Computed values

compound; symmetry; theory; DOS within ~0.2 eV of E_F [states/eV per atom]
TlCuGa2Te4; I-42m, tetragonal; LDA; 0.551